Calculated properties

DFT-HSE06 gives a F<sub>N</sub>-B<sub>Ga</sub> pair in alpha-GaN (charge +1, spin 1/2, about C1 symmetry, nucleus: Ga with 3 N at 1.91 to 1.92 Å and 1 F at 1.97 Å, 3.33 Å from the atom with the most spin) (remark: this charge is never the stable one) a ⁶⁹Ga nuclear quadrupole coupling eQV_zz/h of 59.9 MHz, a η<sub>Q</sub> of 0.09, a local spin population from Voronoi analysis of 0.047 electrons, a net s-electron spin within the atom's projector augmented-wave sphere of 0.005 electrons, a PAW-sphere p spin population of the atom of 0.013 electrons and a N<sub>d</sub>↑ − N<sub>d</sub>↓ in the atom's PAW sphere of 0.002 electrons. r2SCAN on HSE06 geometries predicts that a Hf<sub>Ga</sub>-Ca<sub>Ga</sub> pair in β-Ga<sub>2</sub>O<sub>3</sub> [C2/m] (charge +1, spin 1/2, on the Ga site with 6 O at a mean 2.00 Å and the Ga site with 6 O at a mean 2.00 Å, about C1 symmetry, nucleus: Ga with 6 O at 1.93 to 2.07 Å, 2.07 Å from the atom with the most spin) has a ⁶⁹Ga nuclear quadrupole coupling eQV_zz/h of 12.5 MHz and a local spin population from Voronoi analysis of -0.006 electrons. r2SCAN on HSE06 geometries gives a S<sub>O</sub>-Ga<sub>Si</sub> pair in α-quartz SiO<sub>2</sub> (charge 0, spin 1/2, about C1 symmetry, nucleus: Ga with 3 O at 1.76 to 1.79 Å and 1 S at 2.34 Å, part of the defect, 2.34 Å from the atom with the most spin) a ⁶⁹Ga nuclear quadrupole coupling eQV_zz/h of 52.7 MHz and a local spin population from Voronoi analysis of -0.008 electrons.